DFT results

r2SCAN run on Al-doped Σ5 (001) twist grain boundary in bcc Mo, substitutional at the most open Mo site, one solute per 0.99 nm² (remark: this method missed its lab check) finished: segregation energy from a substitutional site in bulk Mo (negative if bound) = -0.02 eV